Simulation summary

## hydrogen-containing amorphous carbon (36 at.% H, cell formula C96H54), reaction C=C + NH3 → C(NH2)-CH of one molecule with one C=C bond, at one 1.35 Å bond picked for a low transition state and for a low product, with the attacked C bonded to 1 H and 2 C, and the double bond's other C to 1 H and 2 C at angles of 118° and 126° to the bond
r²SCAN+rVV10 results
remark: barely checked against measurements; the glass is a bond-switching model; probably about 0.2 eV too low, to judge by coupled cluster on molecules
transition-state energy relative to the gas-phase molecule and pristine glass: 1.61 eV
Ea (from the molecule's lowest state next to the bond): 2.09 eV

## Si(100)-(2×1), with one H on each dimer atom, etch step (*Si)2(*SiH)SiH + Br(g) → (*Si)2(*SiH)Si• + HBr(g) (Br• taking H), 1.18 nm² cell
rev-vdW-DF2//r²SCAN+rVV10 results
remark: r2SCAN+rVV10 missed its lab check on barriers; a barrierless path may exist; a lower path may exist; semilocal DFT tends to lower or remove radicals' barriers; the saddle may be that of another motion; without the halogen atom's spin-orbit coupling
transition-state energy relative to the separated reactants: -0.87 eV

## vitreous Al3O3N, reaction Al-O + H2 → Al-H + H-O of one molecule with one Al-O bond, a single 1.79 Å bond taken as typical, Al under attack has 2 Al–O and 2 Al–N bonds, leaving O bridges 3 Al with angles of 119° and 139° to the attacked bond
rev-vdW-DF2 on r²SCAN+rVV10 geometries results
remark: barely checked against measurements; a learned potential made the glass; other bonds change too; probably about 0.2 eV too low, to judge by coupled cluster on molecules; the search is unsure in glasses with a metal; the attacked bond doesn't fully break
transition-state energy relative to the gas-phase molecule and pristine glass: 2.67 eV

## amorphous SiO2 (densified), reaction Si-O + H2 → Si-H + H-O of one molecule with one Si-O bond, 3 typical bonds, averaged
r²SCAN+rVV10 results
remark: barely checked against measurements; the glass is a bond-switching model; probably about 0.2 eV too low, to judge by coupled cluster on molecules; at some sites a higher saddle may lie on the way
transition-state energy relative to the gas-phase molecule and pristine glass: 2.72 eV
Ea (from the molecule's lowest state next to the bond): 2.59 eV

## CH2-bridged OSG (SiCOH) with CH2 at 25% of the bridging sites (modeled as Si32C16O48H32), reaction Si-C + CH3OH → Si-OCH3 + H-C of one molecule with one Si-C bond, one bond chosen for product stability, 1.84 Å long, coordination 3 O + 1 C at the attacked Si and 2 H + 2 Si at the leaving C, angles to the bond at that C 106°, 111°, 117°
r²SCAN+rVV10 results
remark: barely checked against measurements; the glass is a bond-switching model; probably about 0.2 eV too low, to judge by coupled cluster on molecules
transition-state energy relative to the gas-phase molecule and pristine glass: 1.60 eV
Ea (from the molecule's lowest state next to the bond): 2.28 eV

## hydrogen-free a-SiOC containing 9 at.% carbon (Si42C10O64 cell), reaction Si-C + HBr → Si-Br + H-C of one molecule with one Si-C bond, site: 1.97 Å Si–C bond selected for low product energy, Si coordinated by 3 O and 1 C, leaving C by 4 Si, angles to the bond 100°, 110° and 111°
rev-vdW-DF2 on r²SCAN+rVV10 geometries results
remark: barely checked against measurements; the glass is a bond-switching model; other bonds change too; probably about 0.2 eV too low, to judge by coupled cluster on molecules; the highest of 2 saddles; a higher saddle may lie on the way
transition-state energy relative to the gas-phase molecule and pristine glass: 1.34 eV
Ea (from the molecule's lowest state next to the bond): 1.78 eV

## amorphous Al2SiO5, reaction Al-O + HCl → Al-Cl + H-O of one molecule with one Al-O bond, mean over 2 typical bonds
PBE0-D3(BJ) on r²SCAN+rVV10 geometries results
remark: barely checked against measurements; a learned potential made the glass; probably about 0.2 eV too low, to judge by coupled cluster on molecules; the search is unsure in glasses with a metal; many such bonds gave no path; the molecule may have easier ways to react; at some sites the attacked bond doesn't fully break; at some sites a higher saddle may lie on the way
transition-state energy relative to the gas-phase molecule and pristine glass: 3.02 eV

## vitreous MgAl2O4, reaction Mg-O + HF → Mg-F + H-O of one molecule with one Mg-O bond, at one 1.96 Å bond chosen for a low-lying TS, where the attacked Mg has 5 O neighbors and the leaving O has 2 Al and 1 Mg, at 109° and 133° to the bond
r²SCAN+rVV10 results
remark: barely checked against measurements; a learned potential made the glass; other bonds change too; probably about 0.2 eV too low, to judge by coupled cluster on molecules; the search is unsure in glasses with a metal; the attacked bond doesn't fully break
transition-state energy relative to the gas-phase molecule and pristine glass: -0.37 eV